Task: estimate the PBEsol result for Ta$_{2}$Nb$_{2}$AsP$_{3}$ (No. 5) (under uniaxial strain of -1% in the [010] direction).
Answer: first-shell P bond distance (max.) 2.553 angstrom and mean lateral strain ε$_{lat}$ 0.254 %

Task: estimate the PBE result for GaAlPSb (No. 24).
Answer: first-shell P bond distance (max.) 2.460 angstrom

Task: estimate the PBE result for In$_{5}$P$_{2}$As$_{2}$Sb (No. 44) (biaxial ε$_{∥}$ = -1.5%, (001) plane).
Answer: first-shell P bond distance (max.) 2.610 angstrom and lattice strain perpendicular to the (001) planes 1.566 %

Q: What does r²SCAN give for In$_{3}$PAs$_{2}$ (No. 25) (biaxial ε$_{∥}$ = -1%, (001) plane)?
A: The first-shell P bond distance (max.) is 2.572 angstrom and the lattice strain perpendicular to the (001) planes is 1.082 %.

Q: What does r²SCAN give for InAlPAs (No. 6) (under uniaxial strain of -1.5% in the [010] direction)?
A: The first-shell P bond distance (max.) is 2.574 angstrom and the mean lateral strain ε$_{lat}$ is 0.385 %.

Task: estimate the PBEsol result for sidorenkite (Na$_{3}$MnCPO$_{7}$) (under uniaxial strain of -1% in the [001] direction).
Answer: first-shell P bond distance (max.) 1.562 angstrom and mean lateral strain ε$_{lat}$ 0.393 %

Task: estimate the PBE result for Ga$_{2}$AlPAs$_{2}$ (No. 44) (biaxial ε$_{∥}$ = -1%, (001) plane).
Answer: first-shell P bond distance (max.) 2.395 angstrom and lattice strain perpendicular to the (001) planes 0.885 %

Task: estimate the r²SCAN result for monoclinic CDP (No. 11) (under uniaxial strain of -1.5% in the [001] direction).
Answer: first-shell P bond distance (max.) 1.581 angstrom and mean lateral strain ε$_{lat}$ 0.448 %

Q: What does PBE give for TaNbAsP (No. 44) (at p = 7.5 GPa)?
A: The first-shell P bond distance (max.) is 2.540 angstrom and the ΔV/V$_{0}$ is -3.777 %.

Q: What does PBEsol give for In3GaP2As2 (Amm2) (at 2 GPa)?
A: The first-shell P bond distance (max.) is 2.529 angstrom and the ΔV/V$_{0}$ is -2.875 %.

Task: estimate the PBE result for K2MnPI (Ima2) (+3% biaxial strain in the (100) plane) (remark: not the ground state).
Answer: first-shell P bond distance (max.) 2.372 angstrom and lattice strain perpendicular to the (100) planes -1.771 %

Task: estimate the PBEsol result for Al3PAs2 (Cmc21) (+1.5% uniaxial strain along [010]).
Answer: first-shell P bond distance (max.) 2.385 angstrom and mean lateral strain ε$_{lat}$ -0.380 %

Task: estimate the r²SCAN result for MgCuP (No. 62).
Answer: first-shell P bond distance (max.) 2.751 angstrom

Q: What does PBEsol give for TaNb$_{2}$P$_{3}$ (No. 43) (biaxial ε$_{∥}$ = -0.75%, (001) plane)?
A: The first-shell P bond distance (max.) is 2.513 angstrom and the lattice strain perpendicular to the (001) planes is 0.745 %.

Task: estimate the PBE result for Ga$_{4}$PAsSb$_{2}$ (No. 6) (under uniaxial strain of -1.2% in the [100] direction).
Answer: first-shell P bond distance (max.) 2.468 angstrom and mean lateral strain ε$_{lat}$ 0.379 %

Task: estimate the PBE result for beta-trilithium phosphate (No. 31).
Answer: first-shell P bond distance (max.) 1.562 angstrom

Task: estimate the r²SCAN result for TaNbP$_{2}$ (No. 44) (under uniaxial strain of +3% in the [010] direction).
Answer: first-shell P bond distance (max.) 2.557 angstrom and mean lateral strain ε$_{lat}$ -0.922 %

Q: What does PBEsol give for Al$_{4}$PAs$_{2}$Sb (No. 6) (biaxial ε$_{∥}$ = -1.5%, (010) plane)?
A: The first-shell P bond distance (max.) is 2.401 angstrom and the lattice strain perpendicular to the (010) planes is 1.114 %.

Q: What does PBE give for Sr$_{2}$CP$_{2}$Cl$_{2}$ (No. 12) (biaxial ε$_{∥}$ = -2%, (001) plane)?
A: The first-shell P bond distance (max.) is 1.643 angstrom and the lattice strain perpendicular to the (001) planes is 2.416 %.

Q: What does PBE give for GaAlBP$_{3}$ (No. 20)?
A: The first-shell P bond distance (max.) is 2.031 angstrom.

Q: What does PBEsol give for Zn$_{3}$PBi (No. 25) (biaxial ε$_{∥}$ = +2.4%, (001) plane)?
A: The first-shell P bond distance (max.) is 2.504 angstrom and the lattice strain perpendicular to the (001) planes is -3.148 %.

Task: estimate the PBE+D3(BJ) result for As$_{2}$P$_{5}$I$_{3}$ (No. 8) (at p = 8 GPa).
Answer: first-shell P bond distance (max.) 2.440 angstrom and ΔV/V$_{0}$ -21.26 %

Q: What does PBEsol give for Ga$_{2}$NP (No. 8) (under uniaxial strain of +1.5% in the [001] direction)?
A: The first-shell P bond distance (max.) is 2.369 angstrom and the mean lateral strain ε$_{lat}$ is -0.370 %.

Task: estimate the PBE result for orthorhombic tungsten diphosphide (under uniaxial strain of +2% in the [010] direction).
Answer: first-shell P bond distance (max.) 2.178 angstrom and mean lateral strain ε$_{lat}$ -0.464 %